a pair of Al$_2$Se$_3$ monolayers isostructural with α-In$_2$Se$_3$ and stacked as AbBcA (lower, fourfold side down) and BaCcB (upper, fourfold side up) (sites lettered from the bottom, anions in capitals) was studied in r2SCAN+rVV10 (remark: not checked against measurements), where its interlayer distance between facing atomic planes equals 3.311 Å, its ΔV (top vacuum − bottom vacuum) equals 16.6 mV, its frequency of the shearing vibration between rigid layers equals 13.4 cm^-1, its interlayer breathing mode frequency in the rigid-layer approximation equals 26.1 cm^-1, its atom-averaged electrostatic potential of the upper layer minus that of the lower layer equals 14.0 mV and its interlayer charge transfer (electrons moved from the lower to the upper layer) equals -0.37 ×10¹² cm⁻².